According to PBE0, monoclinic SrO6Br2 (C2/c) has a lowest zone-center optical phonon frequency (negative if imaginary) of 62.03 cm-1.

According to MACE-MPA-0+D3(BJ) (machine-learned potential), trigonal Hg2Be4S3Se3 (P3m1) has a lowest zone-center optical phonon frequency (negative if imaginary) of 26.59 cm-1.

At the PBEsol level, tetragonal Ni2CuSn (P4/mmm) shows a lowest zone-center optical phonon frequency (negative if imaginary) of 135.6 cm-1.

According to MACE-MPA-0 (machine-learned potential), monoclinic InBiTe2 (C2/c) has a lowest zone-center optical phonon frequency (negative if imaginary) of -70.04 cm-1.